First-principles data

PBEsol on HSE06 geometries run on polar orthorhombic hafnium oxide (Pca21, No. 29), C-Y pair (C_O–Y_Hf), charge 0, spin 1/2, on the O site with 4 Hf at a mean 2.18 Å, about C1 symmetry, nucleus: Hf with 6 O at 2.06 to 2.24 Å and 1 C at 2.38 Å, 2.38 Å from the atom with the most spin (remark: the electron may be partly the host's own; the isotropic part lacks core polarization) finished: isotropic hyperfine coupling constant of ¹⁷⁷Hf = 66.6 MHz, dipolar ¹⁷⁷Hf hyperfine coupling constant T (A∥ = a_iso + 2T) = 6.83 MHz
PBEsol on r²SCAN geometries run on NbAl3 (niobium trialuminide) (I4/mmm, No. 139), Bi substituting for Al, most stable of the symmetry-inequivalent sites, chemical-potential limits from the pure elements or the onset of spontaneous vacancies, other compounds neglected (remark: not checked against measurements) finished: solution energy of Bi under Nb-rich conditions, relative to bulk Bi = 1.62 eV, solution energy of Bi under Al-rich conditions, relative to bulk Bi = 2.19 eV